Computed values

Nb3TiC4 [Pm-3m, no. 221] was studied in GGA-PBE (remark: doubtful: it includes the strain energy of another functional's geometry), where its excess enthalpy over a mechanical mixture of Fm-3m TiC and Fm-3m NbC equals -31.40 meV atom⁻¹.